tantalum disulfide (TaS2), sheet, two layers, parallel, S over S by LDA => work function 5.34 eV